According to r²SCAN with HSE06 band edges, P on N's site in wurtzite AlN (P63mc) has a number of unpaired spins in charge state +3 of 1, a number of unpaired spins in charge state +2 of 0.00, a number of unpaired spins in charge state +1 of 1 and a number of unpaired spins in charge state 0 of 0.00.
According to r2SCAN, ZnBeGe2As4 (I-4) has a V/N of 21.1 Å3/atom.
According to r²SCAN+rVV10 with HSE06 band edges, a V_H center in C8H4F3N (P21/c) (Wyckoff position 4e at (0.1, 0.15, 0.89), chemical potentials fixed by the host's decomposition products) has an energy of defect formation with the Fermi level at the gap centre of 1.57 eV.
According to r²SCAN+rVV10 with HSE06 band edges, a H_i center in Sr5P8 (C2/m) (growth conditions most conducive to defect formation) has an energy of defect formation with the Fermi level at the gap centre of 1.05 eV.
According to r²SCAN+rVV10, TlIn2TaCl8 (P-1) has a formation energy of -1.35 eV per atom.
According to r²SCAN with HSE06 band edges, S vacancy in YPS (Pnma) (site 4c at 0.49 0.25 0.69) (remark: further charges may be stable) has a trap level Et − Ev (+2/+1) of 0.76 eV and a trap depth Ec − Et (+2/+1) of 0.15 eV.
At the r²SCAN+rVV10 with HSE06 band edges level, a Ru_i center in tungstenite (tungsten(IV) sulfide) (P63/mmc) (growth conditions most conducive to defect formation) shows an energy of formation for net charge +2 with the electron chemical potential at the VBM of 2.70 eV, an energy of formation for net charge +1 with the electron chemical potential at the VBM of 2.89 eV, an energy of formation for net charge 0 with the electron chemical potential at the VBM of 3.28 eV, an energy of formation for net charge -1 with the electron chemical potential at the VBM of 4.10 eV and an energy of formation for net charge -2 with the electron chemical potential at the VBM of 5.38 eV.
At the r²SCAN+rVV10 level, the (10-1) C16H15CdClN2O2S surface (P-1) (H termination above H (out of CH2), S, C, a half layer of C, H, CH (out of CH2), CH and C) shows a surface relaxation Δz of the outer H atoms (relative to the slab center, outward positive) of 0.21 Å.
At the r2SCAN level, the (011) surface of TaW3 (Immm) (ending in W over W and W and, on the other side, ending in Ta over W) shows a surface energy averaged over both terminations of 3.86 J/m2 and a mean direction-averaged surface stress (tensile positive) of 3.7 N/m.
At the r²SCAN with HSE06 band edges level, a vanadium atom occupying a tantalum lattice site in TaAgS3 (Cmcm) shows an acceptor ionization energy (0/-1) of 0.22 eV and a trap depth Ec − Et (0/-1) of 0.17 eV.
According to r²SCAN+rVV10, a neutral Ge vacancy in Ge8Te7Se (R3m) (site 9b at 0.16 0.84 0.83, Ge-rich) has a ΔEf of 0.12 eV.
At the r²SCAN with HSE06 band edges level, N on O's site in Ba2MgSi2O7 (C2/c) (site 4e at 0 0.33 0.25) shows a trap level Et − Ev (+1/0) of 0.97 eV, a donor ionization energy (+1/0) of 5.28 eV, an acceptor ionization energy (0/-1) of 2.38 eV and a trap depth Ec − Et (0/-1) of 3.87 eV.
According to r2SCAN, Pt and Si on each other's sites in CaPtSi3 (I4mm) (charge: 0) has an antisite pair formation energy (nearby sites) of 0.53 eV.
According to r2SCAN, the (10-1) surface of Ca4Ir8As7 (P21/m) (ending in half a plane of As over CaIr) has an E_vac − EF of 3.79 eV.
At the r2SCAN level, the (Sn_In–H_i) defect complex in CuAu-type In0.5Ga0.5As (ordered alloy structure) shows a trap level Et − Ev (+2/0) of 0.28 eV.
At the r2SCAN level, the (221) IrMo2B2 surface (Pnnm) (B termination above Mo2B) shows a surface energy of 2.49 J/m2.
At the r²SCAN with HSE06 band edges level, a V_O center in ZrLu2O5 (Cmcm) (8f (0, 0.05, 0.62), growth conditions giving the lowest defect formation energy) shows an energy of formation for net charge +2 with the electron chemical potential at the VBM of -5.81 eV, an energy of formation for net charge +1 with the electron chemical potential at the VBM of -2.72 eV, an energy of formation for net charge 0 with the electron chemical potential at the VBM of 1.39 eV, an energy of formation for net charge -1 with the electron chemical potential at the VBM of 6.61 eV and an energy of formation for net charge -2 with the electron chemical potential at the VBM of 12.49 eV.
According to r²SCAN with HSE06 band edges, a V_Si center in Cd2SiAs4 (Pnma) (growth conditions most conducive to defect formation) (remark: further charges may be stable) has an energy of formation for net charge +2 with the electron chemical potential at the VBM of 2.00 eV, an energy of formation for net charge +1 with the electron chemical potential at the VBM of 1.56 eV, an energy of formation for net charge 0 with the electron chemical potential at the VBM of 1.57 eV and an energy of formation for net charge -2 with the electron chemical potential at the VBM of 2.07 eV.
According to r2SCAN, the (110) Pd2Ca2Sb surface (C2/c) (2 Ca termination above Pd) has an E_vac − EF of 2.76 eV.
At the r2SCAN level, the (001) surface of LiCuVO4 (Imma) (ending in half a plane of Li over 2 O) shows a surface energy of 0.47 J/m2.
According to r2SCAN, the (20-1) Cu2UO10P2 surface (C2/m) (O termination above P, 2 O and O) has a surface relaxation Δz of the outer O atoms (relative to the slab center, outward positive) of -0.59 Å.
According to r2SCAN, the (100) Ta2Sm2O7Cl2 surface (C2/m) (Cl (out of OCl) termination above Sm, O (out of OCl) and O, from the bulk band edges) (remark: 4f levels left out) has an ionization energy of 8.11 eV.
According to HSE06, the (100) Cs2ZnN12 surface (Pca21) (Cs termination above 3 N, from the bulk band edges) has an electron affinity (EA) of -0.12 eV.
At the HSE06 level, an Y_Zr center in monoclinic zirconium(IV) oxide shows an acceptor ionization energy (0/-1) of 0.48 eV and a trap depth Ec − Et (0/-1) of 4.73 eV.
According to r2SCAN, the (100) In3Ru surface (P42/mnm) (RuIn2 termination above RuIn2, from the bulk band edges) has an ionization energy of 4.29 eV.
At the r²SCAN+rVV10 level, the (010) CdDyCsTe3 surface (Cmcm) (a half layer of Cs termination above 2 Te) (remark: 4f levels left out) shows a direction-averaged surface stress (tensile positive) of 0.0 N/m.
According to r2SCAN, the (010) ZnMgLa2S5 surface (Cmc21) (S termination above Mg, from the bulk band edges) has an ionization energy of 5.75 eV.
At the r2SCAN level, the (100) Zn2AgSc3 surface (P4/mmm) (AgZn2 termination above 3 Sc) shows an E_vac − EF of 4.17 eV.
According to r2SCAN, the (001) InPt2Sr2 surface (C2/c) (In termination above Sr) has an E_vac − EF of 3.37 eV.
According to r2SCAN, the (100) W2As3 surface (C2/m) (As termination above As, As and W) has a surface energy of 0.70 J/m2.
At the r²SCAN with HSE06 band edges level, a Li_Ca center in monoclinic monocalcium gallate (4e site (0.46, 0.24, 0.15)) shows a trap level Et − Ev (+3/+2) of 0.17 eV, a trap depth Ec − Et (+3/+2) of 4.71 eV, an acceptor ionization energy (0/-1) of 1.25 eV and a trap depth Ec − Et (0/-1) of 3.63 eV.
According to HSE06, migration of the iron interstitial in rhombohedral yttrium oxide fluoride (1+ charge state, unpaired electrons: 3) has a migration energy for two-dimensional diffusion in the (0 0 1) plane of 2.57 eV.